First-principles data

Ra7Ba25O32 (space group R-3m), (11-23)-oriented surface | r2SCAN | surface energy: 0.57 J/m²